DFT results

| Formula | Case | Functional | Remark | Stable charge with the Fermi level at the VBM of monoclinic ZrO2 [e] | Stable charge with the Fermi level at the CBM of monoclinic ZrO2 [e] |
|---|---|---|---|---|---|
| O vacancy near the interface of m-ZrO2(001) on a-SiO2 | 4.6 Å from interface 2 in a-SiO2, coordinated by 2 Si | TASK | one site in one model; shallow levels aren't counted | 2 | 0.00 |